## α-Al2O3 [R-3c], Pt on Al's site, charge +2, spin 1/2, about C1 symmetry, nucleus: O with 4 Al at 1.84 to 2.05 Å, 3.46 Å from the atom with the most spin
hybrid DFT (HSE06) results
p contribution to the site's PAW-sphere spin magnetisation: 0.028 electrons